Calculated properties

Within r²SCAN+rVV10, a 2D slab of Mo2SSe2Te (Cm, No. 8) (1L nanosheet) (remark: doubtful) is found to have an ionization potential of 5.14 eV.
Within r2SCAN meta-GGA, a substitutional P impurity at the S site in Co2AgS4 (I41/amd, No. 141) (1/16 substitution) is found to have a substitution energy of 0.75 eV.
Within HSE06 hybrid DFT, a substitutional N impurity at the O site (3-fold site) in NaLa2C3O9F (P-6m2, No. 187) (1/27 substitution) is found to have a lattice constant a of 5.103 Å, a lattice constant c of 8.715 Å, a mean distance from the doped site to its nearest neighbour of 1.312 Å and a change in volume per atom of 0.548 %.
Ga3FeN4 (P-43m, No. 215) was studied in RPA@r²SCAN (remark: not the ground state), where its energy of formation equals -0.40 eV per atom.
Within r²SCAN+rVV10, a neutral Ni-on-Pt antisite (next to 7 Al and 1 Ni) in Pt3NiCuAl7 (Amm2, No. 38) (24-atom cell, μ_i = μ_i(pure element)) (remark: doubtful: it includes the strain energy of another functional's geometry) is found to have a defect formation energy of 1.53 eV.
Within vdW-DF3-opt1, the (11-20) surface of MgY2GeO6 (R-3) (10.8 Å film) (remark: doubtful: it includes the strain energy of another functional's geometry) is found to have a surface energy of 1.35 J/m².
Within rev-vdW-DF2, NbMoS4 (Pmmn) is found to have a density of states within about 0.4 eV of the Fermi level of 0.548 states/eV per atom.
Ca3Y3As2PS3 (Cm) was studied in r2SCAN meta-GGA, where its computed band gap equals 0.76 eV.
Within r2SCAN meta-GGA, a neutral Ca-on-Ba antisite (site 2 of 2) in Ba3CaTe4 (Cmmm, No. 65) (32-atom supercell) is found to have a computed widest gap near the Fermi level of 1.943 eV and a computed gap between filled and empty levels of 1.943 eV.
Ga substituting for Sn in Ag6SnSb (P4/mmm) (1 in 4) was studied in DFT (PBEsol) (remark: doubtful), where its substitution energy equals 0.12 eV.
Within r2SCAN meta-GGA, the (110) surface of MnRh2Ga (Fm-3m, No. 225) (film 4.2 angstroms in thickness) (remark: doubtful) is found to have a net moment of 1.16 μB per atom.
A substitutional Zn impurity at the Cu site (site 2 of 3) in Ag3Cu3P2S8 (P1, No. 1) (1/6 substitution) was studied in DFT (PBEsol), where its net spin moment of the cell equals 0.937 μB and its largest spin moment on one atom equals 0.181 μB.
HfTiPtS6 (P3m1, No. 156) was studied in r²SCAN+D3(BJ), where its lattice constant a equals 3.531 Å and its lattice constant c equals 16.80 Å.
Within HSE06 hybrid DFT, the (110) surface of Ta4Mn (I4/m, No. 87) (film 5.1 angstroms in thickness) (remark: doubtful: it includes the strain energy of another functional's geometry) is found to have a surface energy of 3.07 J/m².
The (100) surface of In3GaP4 (I-42m, No. 121) (film 5.8 angstroms in thickness) was studied in DFT-LDA, where its ionization potential equals 5.29 eV.
Hf2TiVMo8 (P-4m2, No. 115) was studied in DFT (PBEsol), where its volume equals 16.8 Å³ per atom.